Task: estimate the PBE result for CdSnTe2 (cadmium tin telluride) (space group Cmmm, orthorhombic) (sheared by +3% between the [010] and [001] axes).
Answer: strain energy Es 1.329 meV/atom and τ 0.461 GPa

Q: What does GFN1-xTB (tight binding) give for NbMoS3Se (space group P3m1, trigonal) (+2.4% (10-10) biaxial strain)?
A: The near-Fermi-level density of states (DOS, window half-width ≈ 0.2 eV) is 0.780 states/eV per atom, the strain energy Es is 6.521 meV/atom and the ⟨σ∥⟩ (tension positive) is 2.344 GPa.

Q: What does PBE+U give for Gd6Al23B (space group I4/mmm)?
A: The net magnetic moment μ is 0.00 μB per atom.

Task: estimate the SevenNet-l3i5 (machine-learned potential) result for TiSn3S4Se4 (space group C2/m).
Answer: volume 25.4 Å³/atom